CeHf3O8 (Pm-3m)
functional: PBEsol
crystal density: 9.969 g/cm^3
mean NN distance: 2.201 Å
unit-cell parameter a: 5.115 Å
mean Ce–neighbor distance (8 nearest neighbors): 2.282 Å
mean Hf–neighbor distance (8 nearest neighbors): 2.194 Å

VCl3 (vanadium(III) chloride) (R-3), sheet, 1L nanosheet
functional: PBE+D3(BJ)
energy of cleavage: 0.23 J m⁻²